r2SCAN ΔSCF on r2SCAN+rVV10 geometries run on (2×2)-O/Ru(0001) (0.25 ML, hcp hollow), Cl atom (bonded to Ta; one of 2 alike) of intact adsorbed TaCl5, adsorbate coverage of 0.99 per nm² (remark: its lab check passed, but had no case like this) finished: core-level Cl 2p3/2 binding energy (from the Fermi level, calibrated to one measured line) = 197.90 eV
RPBE ΔSCF on r2SCAN+rVV10 geometries run on bare Mo(110) surface, Cl atom (bonded to Al, and to Mo of the surface) of intact adsorbed AlCl3, adsorbate coverage of 0.89 per nm² (remark: its lab check passed, but had no case like this; at best metastable, as a reacted form is lower) finished: core-level Cl 2p3/2 binding energy (from the Fermi level, calibrated to one measured line) = 198.93 eV
r2SCAN ΔSCF on r2SCAN+rVV10 geometries run on OH-terminated α-cristobalite SiO₂(101) bearing 4.9 single Si–OH groups per square nanometer, Cl atom (in Cl2HOSi; bonded to Si; one of 2 alike) of the adsorbed product of the step O-SiCl3* + H2O → O-SiCl2(OH)* + HCl (earlier: SiCl4 binds at O-H and loses Cl as HCl), adsorbate coverage of 0.61 per nm² (remark: its lab check passed, but had no case like this; the product may have lower forms) finished: core-level Cl 2p3/2 binding energy (from the vacuum level of the adsorbate-free surface, calibrated to one measured line) = 205.90 eV
RPBE ΔSCF on r2SCAN+rVV10 geometries run on bare C54-phase TiSi₂(001), Cl atom (bonded to Si, and to Ti of the surface; Cl-Si 2.45 Å, Cl-surface Ti 2.42 Å; one of 2 alike) of intact adsorbed Si2Cl6, adsorbate coverage of 0.64 per nm² (remark: its lab check passed, but had no case like this; the thin slab distorts; the surface is metastable, as it has a lower form; partly dissociated, with a bond stretched by over 18%; at best metastable, as a reacted form is lower; a bond of the surface opens) finished: core-level Cl 2p3/2 binding energy (from the Fermi level, calibrated to one measured line) = 198.87 eV